DFT results

formula & symmetry & case & method & remark & result \\
\hline
NCO⁻ formation from SeCl(NCO) by gas-phase DEA with loss of neutral SeCl & - & - & ωB97M-V//ωB97X-D3(BJ) & not checked against measurements & thermochemical reaction threshold ΔE(0 K) -1.05 eV \\
Ru_Si in CoSi(100) (Co/Si-terminated, site depth 0.6 Å) & - & - & BEEF-vdW on rescaled rev-vdW-DF2 geometries & the same calculation in rev-vdW-DF2 missed its lab check on pure metals; the clean slab may be magnetic & reaction energy ΔE for host + Ru(s) → Ru-substituted host + Si(s) 1.97 eV \\
amorphous InGaZnO4 & - & O atom (bonded to 1 In, 1 Ga and 1 Zn; 3.18 Å from the defect) at an O vacancy (charge 0; the missing O was bonded to 2 Ga and 1 Zn; nearest metals Ga at 1.6 Å, Zn at 1.6 Å, Ga at 1.7 Å, Zn at 3.1 Å and In at 3.3 Å) & HSE06 on r2SCAN geometries & such values missed their lab check; a learned potential made the glass & C_Q(¹⁷O) 5.86 MHz \\
diamond cubic Si & Fd-3m & Sb on Si's site next to interstitial H, net spin 0 μB at charge +2 and 1 μB at charge +1 & r2SCAN + one-dimensional multiphonon theory with HSE06 coupling & one charge is never the lowest (negative U); the pair isn't bound at some charges; other routes probably dominate; such values missed their lab check badly, and real capture can be far faster & σ$_{p}$(T = 300 K) for direct multiphonon capture of a hole at a defect of charge +1 1e-21 cm² \\
gas-phase dissociation TeHMe⁻ (in loosely held pieces) → TeMe + H⁻ & - & - & ωB97M-V//ωB97X-D3(BJ) & not checked against measurements; the ion is at best metastable & dissociation energy D_0 1.77 eV \\
Ti at the Σ7 (21-30)[0001] symmetric tilt grain boundary in hcp Ru & - & one solute atom per 0.61 nm² & RPBE & only its sign in r2SCAN was checked against measurements; the host has moments that may be an artifact & ΔW$_{sep}$ per solute atom (Rice-Wang), solute at the most stable site of either fracture surface, negative for embrittlement 0.04 eV \\
surface step SiI$_{2}$OC(CH$_{3}$)(CHC(CH$_{3}$)(O))* → SiIOC(CH$_{3}$)(CHC(CH$_{3}$)(O))* + I* on the Ni/Si-terminated NiSi(111) surface & - & - & harmonic transition-state theory on optB88-vdW//rev-vdW-DF2 & the same calculation in rev-vdW-DF2 missed its lab check on barriers; no saddle was found on the path & 200 °C forward rate constant, log10(k/s⁻¹) 12.0; 300 °C forward rate constant, log10(k/s⁻¹) 12.4; 400 °C forward rate constant, log10(k/s⁻¹) 12.7; common logarithm of the rate constant of the back reaction in s⁻¹ per site, at 300 °C and unit coverages 8.7 \\
Zr-Al compound ZrAl$_{3}$ & I4/mmm, tetragonal & (103) surface plane, outer planes as cut: Al/Al/Zr/Al at depths of 0.0/0.4/0.8/1.2 Å, axes: 4.0 × 4.0 × 17.3 Å & r2SCAN+rVV10//rev-vdW-DF2 & not checked against measurements & γ$_{surf}$ (at mid-range chemical potentials) 2.36 J/m^2 \\